DFT results

| compound | space group | functional | density [g/cm³] | cohesive energy [eV/atom] |
|---|---|---|---|---|
| rhombohedral BaPd(BO3)2 | R-3 | r2SCAN | 4.83 | 5.70 |